a-InGaZnO (In:Ga:Zn = 5:1:3), metal with a share of the trapped electrons at interstitial H (charge -1; with two electrons trapped on metals) | r2SCAN ΔSCF (remark: not checked against measurements; a learned potential made the glass; most sites may ionize in a larger cell; most sites include a lasting rearrangement of the glass; most sites are probably less stable than at charge +1) | 1σ of the Zn 2p CLS (N = 7 sites with Zn as that atom): 0.10 eV